First-principles data

Calculations on Nb on Hf's site next to interstitial H in monoclinic HfO2 (P21/c) with HSE yield a net spin moment (charge +2) of 0 μB, a net spin moment (charge +1) of 1 μB, a net spin moment (charge 0) of 0 μB, a net spin moment (charge -1) of 1 μB and a net spin moment (charge -2) of 2 μB.